PET-OMAD-S (machine-learned potential) run on tungsten digermanide (P6222) finished: elastic constant C44 = 108.8 GPa, Poisson's ratio (Hill average) = 0.255, longitudinal speed of sound in a polycrystal = 5.223 km/s, transverse speed of sound in a polycrystal = 2.994 km/s, elastic Debye temperature = 402.5 K
HSE06 run on Ta3B4 (Immm), Pb_Ta (7-fold site), 1-in-15 replacement finished: density of states within about 0.4 eV of the Fermi level = 0.236 states/eV per atom
PBEsol run on Zr2AgIn (P4/mmm) finished: density of states within about 0.4 eV of the Fermi level = 0.786 states/eV per atom
r2SCAN run on (1 0 0) Sc5Fe surface (C2/m), 15.3 Å slab finished: surface energy = 1.10 J/m²